First-principles data

r2SCAN+SOC predicts that HfCrRuAl (F-43m) (remark: doubtful: the gap is so narrow that the bands may be inverted) has an electron band mass of 0.40 m₀. r2SCAN-L gives Ge<sub>2</sub>P<sub>6</sub>SiZn<sub>3</sub> (C2) an electron band mass of 0.20 m₀. r2SCAN predicts that La2YLuO6 (R3) has an electron band mass of 0.61 m₀. rev-vdW-DF2 gives F<sub>8</sub>MoO<sub>8</sub>W<sub>3</sub> (Imm2) an electron band mass of 0.88 m₀. GAM gives Au<sub>3</sub>C<sub>6</sub>CsK<sub>2</sub> (C2/m) (remark: doubtful) an electron band mass of 0.45 m₀. rev-vdW-DF2 gives InGa5TeSe3S2 (Cm) an electron band mass of 0.12 m₀. r2SCAN+D4 predicts that Cd<sub>4</sub>SSe<sub>2</sub>Te (I-42m) has an electron band mass of 0.10 m₀. r2SCAN predicts that BaNb<sub>2</sub>O<sub>6</sub> (Pbam) has an electron band mass of 1.01 m₀. PBEsol gives BeCd<sub>2</sub>Te<sub>3</sub> (Cmc2<sub>1</sub>) an electron band mass of 0.11 m₀. HSE06 predicts that AgFr<sub>4</sub>Na<sub>3</sub>S<sub>4</sub> (C2/m) has an electron band mass of 0.31 m₀. r2SCAN+D3(BJ) predicts that GeS<sub>4</sub>Se<sub>4</sub>SiSn<sub>2</sub> (P1) has an electron band mass of 0.51 m₀. r2SCAN predicts that a freestanding sheet of CdCl<sub>2</sub>SSn (Cmcm) (2L) has an electron band mass of 0.59 m₀. HSEsol gives a freestanding sheet of InS<sub>2</sub>SiTe an electron band mass of 0.50 m₀. PBEsol predicts that O<sub>8</sub>Pd<sub>2</sub>PtZn<sub>2</sub> (C2/m) has an electron band mass of 1.20 m₀. r2SCAN+D3(BJ) gives Hg<sub>2</sub>Te<sub>5</sub>Zn<sub>3</sub> (R3m) an electron band mass of 0.05 m₀. rVV10 predicts that Ca<sub>2</sub>HgI<sub>4</sub> (R-3m) has an electron band mass of 0.83 m₀.